DFT results

Task: estimate the TASK result for interstitial H near the interface of Al2O3 on As-terminated GaAs(001) (3.5 Å into the amorphous Al2O3 from interface 2, the lower As-terminated (001) face of GaAs against Al2O3, bonded to 1 O at charge +1, bonded to 1 Al at charge -1) (remark: one site in one model; shallow levels aren't counted; its depth differs with its charge).
Answer: stable charge across the gap of GaAs -1 e